Calculated properties

Li3AsI in P63/mmc | r2SCAN+rVV10, for the best-conducting or the mean polarisation | photon energy at which the interband ε2 reaches 1 for the best-conducting or the mean polarization: 1.06 eV | energy ħω_pl of the lowest plasma resonance (highest-conductivity or mean polarisation): 2.23 eV
CsRbI3 in Cm | r2SCAN+rVV10, for the best-conducting or the mean polarisation | photon energy at which the interband ε2 reaches 1 for the best-conducting or the mean polarization: 5.11 eV | energy ħω_pl of the lowest plasma resonance (highest-conductivity or mean polarisation): 2.96 eV